DFT results

According to PET-OMat-S (machine-learned potential), Sc4Hf4Co3IrCu4 (P-43m) has a K0 of 126 GPa.
At the DFT-PBEsol level, tetragonal Ga2GeSe (No. 122) shows a K0 of 57 GPa.